First-principles data

Compound	Space group	System	Method	Remark	Result
ScAl₃	Pm-3m, #221	unsupported (111) film with a thickness of 1.89 nm, made, 8 monolayers, 300 K, transport along [10-1]	DFT (r2SCAN)	not checked against measurements	ballistic conductance per unit width G/W 9.38 G₀/nm; Sharvin conductance per unit cross section G_Sh/A 0.385 ×10¹⁵ S/m²; ballistic conductance per area normalized to the bulk value 0.674; conductivity relative to bulk at the same constant relaxation time 0.378
gallium zinc oxide (amorphous, 1 Ga per 5 Zn)	-	O atom (bonded to 4 Zn; 3.89 Å from the defect) at interstitial H (charge -1; as H on metal; nearest metals Ga at 1.6 Å, Zn at 2.0 Å, Zn at 2.8 Å, Zn at 2.9 Å and Zn at 3.1 Å)	DFT (r2SCAN)	such values missed their lab check; a learned potential made the glass; usually not the lowest form at this charge; includes a lasting rearrangement of the glass	nuclear quadrupole coupling constant C_Q of ¹⁷O -2.46 MHz; η (EFG) 0.84
TiI₄ + CH₃CH(CH₃)OH → Ti(CH₃CH(CH₃)O)I3 + HI (protonolysis, gas phase)	-	-	transition-state theory with Eckart tunneling on r2SCAN-D4//ωB97X-D3(BJ)	the same calculation in ωB97M-V missed its lab check on rates	base-10 logarithm of the limiting high-pressure rate constant k_∞ in cm³ molecule⁻¹ s⁻¹ at 100 °C -15.6; base-10 logarithm of the limiting high-pressure rate constant k_∞ in cm³ molecule⁻¹ s⁻¹ at 200 °C -15.5; base-10 logarithm of the limiting high-pressure rate constant k_∞ in cm³ molecule⁻¹ s⁻¹ at 300 °C -15.3; base-10 logarithm of the limiting high-pressure rate constant k_∞ in cm³ molecule⁻¹ s⁻¹ at 400 °C -15.2
clean Ru(0001)	-	tetrakis(dimethylamido)hafnium adsorbed on a full inhibitor layer of pivalic acid (bound by tBuCOOH → C5H9O2* + ½ H2; 3.8 per nm²), lateral cell area: 1.57 nm²	optB88-vdW//r2SCAN+rVV10	not checked against measurements	molecular E_ads, negative for exothermic adsorption -0.87 eV
monoclinic ZrO2	P21/c	S on O's site, on the O site with 3 Zr neighbours at a mean 2.09 Å, net spin 0 μB at charge +6 and 1 μB at charge +5, in a metastable form at charge +6	DFT (r2SCAN)	it has rearranged away from the named sites; one charge is never the lowest (negative U); an unsure charge correction; this method missed its lab check	ε(6+/5+) − E_v 1.14 eV; E_c − ε(6+/5+) 3.01 eV
gas-phase dissociative electron attachment e⁻ + Hdmap → (CH3)2NCH2C(CH3)OH + H⁻	-	parent molecule: 1-dimethylamino-2-propanol	CCSD(T)//ωB97X-D3(BJ)	not checked against measurements	thermodynamic threshold energy at 0 K 3.20 eV
SiCl₃F* → SiCl₂F* + Cl* on the Si-terminated Mo₃Si(110) surface	-	-	RPBE//rev-vdW-DF2	DFT didn't follow the whole path; the reactant is unbound in this method, so this means little	transition-state energy relative to the adsorbed reactant 0.57 eV
dissociation of MoH(CO)₃ into Mo(CO)₃ and H in the gas phase	-	-	B2GP-PLYP-D3(BJ)//ωB97X-D3(BJ)	not checked against measurements	bond dissociation energy at 0 K 1.51 eV
Si2=N• dangling bond near the Si₃N₄/Si(001) interface	-	0.4 Å into the Si from interface 1, total charge 0, reaction: N• + H2 → N-H + H	LC-ωPBE + transition-state theory with a kT/h prefactor	one path at one site in one model; the released atom ends up bonded, not free; the reactants have a lower arrangement; not checked against measurements	log10 k_f (k_f in s⁻¹, ZPE-corrected) at 125 °C 7.1; log10 k_f (k_f in s⁻¹, ZPE-corrected) at 400 °C 9.7
m-HfO₂	-	osmium-on-hafnium substitution, net magnetization 2 μB (q = 0), 1 μB (q = -1)	DD-r2SCAN	the carrier changes its orbital on the way; such barriers missed their lab check, and real ones can be far lower	height of the crossing point above the initial-state minimum in the configuration coordinate diagram, electron capture at q = 0 0.89 eV; activation barrier for capture of an electron at charge 0, Marcus model 0.82 eV
Ge-substituted anatase TiO₂ (4 Ge on Ti sites per 8 formula units)	-	single quasi-random supercell, zero stress	DFT-LDA	the same calculation in r2SCAN+rVV10 missed its lab check; these methods wrongly put other TiO2 phases below rutile	energy relative to rutile 85.2 meV per formula unit
gaseous VI	-	name: vanadium monoiodide	binary-encounter-Bethe (BEB) theory on Hartree-Fock orbitals with an ωB97M-V threshold	not checked against measurements; its ionization threshold is unsure; Hartree-Fock's electronic state may differ from DFT's	8 eV total electron ionisation (EI) cross-section 0.147 Å²; 10 eV total electron ionisation (EI) cross-section 0.814 Å²; 12 eV total electron ionisation (EI) cross-section 2.26 Å²; 15 eV total electron ionisation (EI) cross-section 4.27 Å²; 20 eV total electron ionisation (EI) cross-section 6.65 Å²; 30 eV total electron ionisation (EI) cross-section 8.98 Å²